r2SCAN run on Na2CoO3 (space group Cmme) finished: magnetic moment per atom = 0.00 Bohr magnetons per atom
TASK run on Ag₂MoO₄ (space group Fd-3m, no. 227) finished: theoretical E_g,dir^TASK − E_g,fund^TASK = 0.14 eV
r²SCAN+U run on Ni₂PdCl₆ (space group C2/m, no. 12) finished: theoretical energy band gap = 1.36 eV
r²SCAN+U run on Mn₂FeO₃ (space group Immm, no. 71) finished: atomic volume = 10.7 Å3/atom
the study of doping limits (r²SCAN, against HSE06's band edges) run on Pb₃(AsO₄)₂ (space group C2, no. 5) finished: E_F − E_V at the p-type doping limit = 1.34 eV, n-type doping limit below the conduction band minimum = 1.54 eV
r2SCAN run on USc₂RhC₄ (space group Immm, no. 71) finished: atomic volume = 12.4 Å3/atom
r2SCAN run on LaCo₈Si₅ (space group I4/mcm, no. 140) finished: magnetic moment per atom = 0.64 Bohr magnetons per atom
r2SCAN run on Cu₂Ni₃O₈ (space group C2/m, no. 12) finished: ΔE_f = -0.81 eV/atom
PBE run on tetragonal Heusler Pt₂MnGa finished: magnetic moment per atom = 0.00 Bohr magnetons per atom
r2SCAN run on Li4Mn2As3 (space group Imm2) finished: magnetic moment per atom = 1.00 Bohr magnetons per atom
r²SCAN+rVV10 run on CsRbTe (space group Pnma, no. 62) finished: magnetic moment per atom = 0.00 Bohr magnetons per atom
PBE run on CaGeSi (space group Cmcm, no. 63) finished: magnetic moment per atom = 0.00 Bohr magnetons per atom